When Ta2Co3Al (P4/mmm) is calculated with TM, the near-Fermi-level density of states (DOS, window half-width ≈ 0.2 eV) is 0.870 states/eV per atom.
We ran MACE-MPA-0 (machine-learned potential) on CsRbLi2Cd2Te4 (C222) and found that its E_form is -0.91 eV/atom.
We ran r²SCAN on Cu4PtAl5 (P4/mmm, No. 123) (remark: without LO-TO splitting) and found that its highest Γ-point phonon frequency is 376 1/cm.
We ran PBEsol on Sr2SnPtO6 (Fm-3m, No. 225) and found that its cell volume per atom is 12.8 Å^3/atom.
When Cu2SnTe3 (Imm2) (+1% biaxial strain in the (010) plane) is calculated with SevenNet-l3i5 (machine-learned potential), the cell volume per atom is 29.7 Å^3/atom.
We ran r²SCAN-L on Fe4Mn8In3Ga (Pm-3m) and found that its total magnetic moment per atom is 1.96 Bohr magnetons per atom.
We ran PBEsol on Zr3Ni4Ge4 (Immm, No. 71) and found that its near-Fermi-level density of states (DOS, window half-width ≈ 0.4 eV) is 0.439 states/eV per atom.
When Hf2Au4Cd3 (P-3m1, No. 164) is calculated with PBEsol (remark: without LO-TO splitting), the highest Γ-point phonon frequency is 143 1/cm.